| Crystal | Space group | Theory | Mean interband ε2 from 800 to 2500 nm |
|---|---|---|---|
| Zr2PdCu | P4/mmm | DFT (r2SCAN) | 46 |
| Ca4In3 | R-3 | DFT (r2SCAN) | 48 |
| HfIrAl | Pnma | DFT (r2SCAN) | 36 |
| Hf4PtAg | P4/mmm | DFT (r2SCAN) | 35 |
| Ta2GaC | R-3m | DFT (r2SCAN) | 36 |
| PdRh2Te6 | C2/m | r2SCAN+rVV10 | 27 |
| La2Pd4InP3 | P-4m2 | DFT (r2SCAN) | 29 |
| ordered Zr0.5Ti0.5Pd2 | Cmcm | DFT (r2SCAN) | 34 |
| YHfPt | Pnma | DFT (r2SCAN) | 26 |
| Zr3RuN | Cmcm | DFT (r2SCAN) | 38 |
| FePd6Te | P4/mmm | DFT (r2SCAN) | 49 |
| BaIn2Bi | Cmcm | r2SCAN+rVV10 | 20 |
| Hf3Ti3CoAs2 | P-62m | DFT (r2SCAN) | 37 |
| TiMoGaC | P-6m2 | DFT (r2SCAN) | 30 |
| CaMg3Rh4 | P4/mmm | DFT (r2SCAN) | 26 |
| Y2TiPt3Ge4 | P-4m2 | DFT (r2SCAN) | 32 |